{"compound": "substrate-free ZrO2 film 6 cation layers thick, cut parallel to the (001) plane of the monoclinic P21/c crystal", "system": "dopants in the surface cation layer: 1 Al for Zr and 1 interstitial H in a bare 2×1 cell of 54 Å²", "method": "r²SCAN+rVV10", "remark": "not checked against measurements; includes a lasting rearrangement of the host", "mean effective co-ordination number of aluminum": 4.0, "average bond length around aluminum [Å]": 1.779, "average Bader charge of Al [e]": 2.47, "min. Al–H dist. [Å]": 2.36, "average change in bond vectors far from the dopants [Å]": 0.03}